DFT results

With DFT (r2SCAN), we obtain for Cd substituting for In in Zr3Pd2In (P4/mmm) (1 in 4) a relative change in volume per atom of -0.190 %.
Calculations on the Ba_Sr defect in Bi2PdSrO6 (R3) (on 1 of 4 sublattice sites) with DFT (r2SCAN) (remark: doubtful: the cells may differ in a second way, such as a distortion that only some of them made, so their differences needn't come from the stated change) yield a relative change in volume per atom of 5.729 %.
Calculations on the Te_Br defect (4-fold site) in cesium tribromide (CsBr3) (Pnma) (on 1 of 24 sublattice sites) with hybrid DFT (HSE06) yield a relative change in volume per atom of 3.810 %.
Calculations on the Na_Si defect in silica (SiO2) (P6322) (on 1 of 12 sublattice sites) with DFT (r2SCAN) yield a relative change in volume per atom of 4.001 %.
Calculations on the Sr_Rb defect in VRb2Cl4Br2 (I4/mmm) (on 1 of 8 sublattice sites) with DFT (r2SCAN) (remark: doubtful: the cells may be in different spin or electronic states, so their differences needn't come from the stated change) yield a relative change in volume per atom of 0.464 %.
With DFT (r2SCAN), we obtain for the Ni_Co defect in Pd9CoFe2 (P4/mmm) (on 1 of 4 sublattice sites) a relative change in volume per atom of -0.133 %.
With DFT (r2SCAN), we obtain for the Cl_O defect (4-fold site) in MoSc2CaO6 (R3) (on 1 of 24 sublattice sites) (remark: doubtful: the cells may differ in a second way, such as a distortion that only some of them made, so their differences needn't come from the stated change) a relative change in volume per atom of 3.006 %.
With DFT (r2SCAN), we obtain for the Sb_Ti defect in magnesium hexafluorotitanate (MgTiF6) (R-3) (on 1 of 4 sublattice sites) (remark: doubtful: the cells may differ in a second way, such as a distortion that only some of them made, so their differences needn't come from the stated change) a relative change in volume per atom of -5.186 %.
Calculations on the S_N defect in lithium nitride (Li3N) (P6/mmm) (on 1 of 8 sublattice sites) with DFT (r2SCAN) (remark: doubtful) yield a relative change in volume per atom of 6.812 %.
With DFT (r2SCAN), we obtain for the Na_Li defect in WLiF6 (Fm-3m) (on 1 of 4 sublattice sites) (remark: doubtful: the cells may differ in a second way, such as a distortion that only some of them made, so their differences needn't come from the stated change) a relative change in volume per atom of -8.745 %.
With DFT (r2SCAN), we obtain for the Ca_Rb defect in InLiRb2F6 (Fm-3m) (on 1 of 8 sublattice sites) a relative change in volume per atom of 2.301 %.
With DFT (PBEsol), we obtain for the Al_Sn defect (4-fold site) in Sn3ZnPt4Ca2 (C222) (on 1 of 9 sublattice sites) (remark: doubtful: the cells may differ in a second way, such as a distortion that only some of them made, so their differences needn't come from the stated change) a relative change in volume per atom of -1.942 %.
With DFT (PBEsol), we obtain for Fe substituting for Co in MnCoNi2 (P4/mmm) (25% Fe) (remark: doubtful) a relative change in volume per atom of 0.726 %.
With DFT (r2SCAN), we obtain for the O_N defect in NH4At (P-43m) (on 1 of 8 sublattice sites) (remark: doubtful) a relative change in volume per atom of 0.250 %.
With DFT (r2SCAN), we obtain for the Sr_K defect in potassium iron(II) fluoride (KFeF3) (Pm-3m) (on 1 of 8 sublattice sites) (remark: doubtful: the cells may be in different spin or electronic states, so their differences needn't come from the stated change) a relative change in volume per atom of 1.956 %.
Calculations on the P_C defect in 3R graphite (carbon) (on 1 of 50 sublattice sites) with r2SCAN+rVV10 (remark: doubtful: the k-mesh, or the interpolation on it, may be too coarse) yield a relative change in volume per atom of 4.596 %.
With DFT (r2SCAN), we obtain for the Au_W defect in tetragonal tungsten trioxide (P4/ncc) (on 1 of 8 sublattice sites) a relative change in volume per atom of -0.930 %.
With DFT (PBEsol), we obtain for the As_Se defect (3-fold site) in GaSeS (P1) (As doping level: 25%) (remark: doubtful) a relative change in volume per atom of 3.723 %.
Calculations on the S_N defect in H4FeNBr3 (P63) (on 1 of 4 sublattice sites) with DFT (r2SCAN) (remark: doubtful: two programs disagree under PBEsol) yield a relative change in volume per atom of 0.596 %.
With hybrid DFT (HSE06), we obtain for the Zr_Ti defect in orthorhombic perovskite barium titanate (Zr doping level: 25%) (remark: doubtful) a relative change in volume per atom of 3.439 %.
Calculations on the Ca_Sr defect (4-fold site) in Mg2Sr3 (P4/mbm) (on 1 of 18 sublattice sites) with DFT (r2SCAN) yield a relative change in volume per atom of -1.007 %.
Calculations on the Cd_In defect in BiInMg2 (Pmmn) (on 1 of 8 sublattice sites) with DFT (r2SCAN) (remark: doubtful: the k-mesh, or the interpolation on it, may be too coarse) yield a relative change in volume per atom of -0.285 %.
Calculations on the Al_Ni defect (site 1 of 2) in La438 (La4Ni3O8) (Fmmm) (on 1 of 6 sublattice sites) with DFT (r2SCAN) (remark: doubtful: the cells may be in different spin or electronic states, so their differences needn't come from the stated change) yield a relative change in volume per atom of 1.530 %.
With DFT (r2SCAN), we obtain for the Se_Cl defect in SnYCsCl6 (P312) (Se doping level: 5.56%) (remark: doubtful: the cells may differ in a second way, such as a distortion that only some of them made, so their differences needn't come from the stated change) a relative change in volume per atom of -3.729 %.
Calculations on the Pd_Cr defect in rock-salt chromium nitride (Fm-3m) (on 1 of 16 sublattice sites) with DFT (PBEsol) (remark: not the ground state; doubtful: the k-mesh, or the interpolation on it, may be too coarse) yield a relative change in volume per atom of 2.188 %.
With DFT (r2SCAN), we obtain for the Li_Ag defect (site 3 of 5) in Sn2Ag5Pd (P3m1) (Li doping level: 5%) a relative change in volume per atom of -0.176 %.
With DFT (r2SCAN), we obtain for Cl substituting for C (site 3 of 8) in 24R-SiC (R3m) (12.5% Cl) a relative change in volume per atom of 14.72 %.
With DFT (r2SCAN), we obtain for the Cr_V defect in Zn7V (Fm-3m) (on 1 of 4 sublattice sites) (remark: doubtful: the cells may be in different spin or electronic states, so their differences needn't come from the stated change) a relative change in volume per atom of 1.826 %.
With hybrid DFT (HSE06), we obtain for the S_O defect (site 1 of 6) in LuLa3O6 (Pm) (on 1 of 18 sublattice sites) (remark: doubtful: two programs disagree under PBEsol) a relative change in volume per atom of 6.214 %.
Calculations on the Bi_Cd defect in cinnabar-type cadmium telluride (P3121) (on 1 of 12 sublattice sites) with DFT (r2SCAN) (remark: doubtful: the cell's symmetry or starting geometry may have kept it from a lower structure) yield a relative change in volume per atom of -8.840 %.
Calculations on Cd substituting for Pd in pyrite-type PdN2 (Pa-3) (25% Cd) with DFT (r2SCAN) (remark: doubtful) yield a relative change in volume per atom of 6.237 %.
With DFT (r2SCAN), we obtain for the Ni_Hg defect in SnHgCu2Te4 (I-42m) (on 1 of 4 sublattice sites) (remark: doubtful: the k-mesh, or the interpolation on it, may be too coarse) a relative change in volume per atom of -3.252 %.